Simulation summary

A 2D form of antimony telluride (biaxial in-plane strain ε = -1%) was studied in r²SCAN (remark: without LO-TO splitting), where its highest phonon wavenumber at q = 0 (without LO–TO splitting) equals 179 cm⁻¹.